DFT results

crystal	space group	system	functional	remark	result
the gas-phase protolysis WH2Cp2 + HCOOH → WH(HCOO)Cp2 + H2	-	-	PW6B95-D3(BJ)//ωB97X-D3(BJ)	the same calculation in ωB97M-V missed its lab check on transition metals' reaction enthalpies	heat of reaction ΔH at 298 K -25.7 kJ mol⁻¹
the reaction W(Cp)* → W* + (Cp)* on W(110)	-	-	r2SCAN+rVV10//rev-vdW-DF2	this method puts whole depositions too far uphill	ΔE_rxn (species adsorbed separately) -0.09 eV
polar o-Hf0.5Zr0.5O2 with 9.38% of the cations replaced by Zn and 4.69% of the O sites left vacant as compensation	-	stress-free, one quasi-random Zr15Hf14Zn3O61 cell	r2SCAN+rVV10	-	effective CN of Zn 4.9; mean bond length around Zn 2.076 Å; effective CN of Hf 6.4; mean bond length around Hf 2.115 Å; effective CN of Zr 6.6; mean bond length around Zr 2.139 Å
CW	No. 187	oxygen trapped by the tungsten vacancy	DFT (r2SCAN)	not checked against measurements	log₁₀(N_vac/N_host) for a trapped O fraction of 0.5 at T = 100 °C -59.9; log₁₀(N_vac/N_host) for a trapped O fraction of 0.5 at T = 400 °C -33.9; log₁₀(N_vac/N_host) for a trapped O fraction of 0.5 at T = 800 °C -21.8
amorphous Al2O3 with 7.2×10¹⁴ F atoms/cm²	-	reaction Al* + F* + HCOOH(g) → Al(HCOO)* + HF(g) at a top Al atom (originally bonded to 2 O and 2 F), 1.11 nm² cell	r2SCAN+rVV10	not checked against measurements; one patch of a glass that a learned potential made; the surface is metastable, as it has a lower form	energy change on ligand uptake -0.26 eV
a 4-layer stack of MoSe2 in AbA BcB CbC BaB stacking	-	sites lettered from the bottom, anions in capitals	optB86b-vdW	not checked against measurements	VBM relative to the vacuum level above -5.258 eV; conduction band minimum relative to the top vacuum level -4.298 eV
[Al(H2PO2)(H2O)5]2+ in water	-	octahedral, singlet, ligand bound by 1 O; ligand, in any protonation state: hypophosphite	B3LYP-D4/C-PCM with 12 explicit outer waters	-	mean aluminum–ligand oxygen bond length 1.876 Å; average Al–O distance to the coordinated water molecules 1.913 Å; number of H-bonds donated by the solute to the outer waters 9; number of hydrogen bonds accepted from outer-sphere water molecules 2
TiB2(0001)/w-Al0.75Sc0.25N(0001)/TiB2(0001) junction in short circuit with Ti termination of both electrodes	-	8 cation planes thick, ordered alloy with zigzag chains of the rarer cation, AlB2-type TiB2 strained to fit the film, abrupt single-domain model	spin-polarized r2SCAN+rVV10 on geometries relaxed without spin	the same calculation in r2SCAN+rVV10 missed its lab check; the electrode is strained by up to 6.8%; includes any change in the interface's bonding	ferroelectric modulation of the electron barrier height (polarisation away from minus towards the electrode) -0.44 eV